In2Al3O8 (C2/m, no. 12) by MACE-MPA-0 (machine-learned potential) -> bulk modulus B 162 GPa
infinite-layer LaNiO2, Ba at the La position (Ba_La), 1 out of 8 by MVS -> DOS within ~0.4 eV of EF 0.140 states/eV per atom, degree of spin polarisation around EF 25.16 %
RbKPb2I6 (R3), Te substituting for I (site 1 of 2), 1 in 18 by PBEsol+D3(BJ) (remark: doubtful: it includes the strain energy of another functional's geometry) -> substitution energy E_sub 2.7 eV
CuNi3O4 (Fmmm) by rev-vdW-DF2 -> DOS within ~0.4 eV of EF 0.502 states/eV per atom
Cs2HgF6 (Fm-3m, no. 225) by SevenNet-0 (machine-learned potential) (remark: without LO-TO splitting) -> highest-frequency Γ mode without LO–TO splitting 352 cm⁻¹
MoRu2Ni2 (I4mm, no. 107) by r2SCAN+rVV10 -> average volume per atom 13 Å^3/atom
Cs2LaAgI6 (P-3m1, no. 164), (10-10) surface plane, 7.2 Å thick film by PBEsol+D3 -> electron affinity 2.2 eV
RbNaCdO2 (C2/c, no. 15) by DFT (PBEsol) (remark: without LO-TO splitting) -> highest-frequency Γ mode without LO–TO splitting 464 cm⁻¹